{"compound": "the aqueous cleavage of the Si-O bond of Si(OH)3-OPO(OH)2 (a cluster model of phosphosilicate glass) by two HF", "system": "3 further explicit waters, etchant at 1 mol/L, its parts already together, associative path", "method": "LC-ωPBE-D3(BJ)/SMD//B3LYP-D4", "remark": "this method missed its lab check", "G(reactant complex) − G(separated reactants) at 25 °C [kJ mol⁻¹]": -3.0, "ΔG at 25 °C from the separated reactants to the first transition state (Si–F bond formation with hydrogen transfer) [kJ mol⁻¹]": 27.7, "ΔG of the adduct intermediate with respect to the separate reactants at 25 °C [kJ mol⁻¹]": -14.4, "ΔG‡(TS2) with respect to the separated reactants for Si–O bond scission at 25 °C [kJ mol⁻¹]": 10.8, "ΔG(separated reactants → product complex) at 25 °C [kJ mol⁻¹]": -28.0}
{"compound": "GaAl₇N₈", "space_group": "Cm", "system": "substitutional Ca on the Al site (Ca(Al)), ordered compound, not a random alloy, Wyckoff site 2a, 4 × N at d_avg = 1.90 Å", "method": "DD-RSH-CAM", "remark": "a lower state may be missing; this method missed its lab check", "(+1/0) level relative to the valence band maximum [eV]": 1.03, "(+1/0) level's depth below the conduction band minimum [eV]": 4.96, "(0/−1) level relative to the valence band maximum [eV]": 1.60, "(0/−1) level's depth below the conduction band minimum [eV]": 4.39}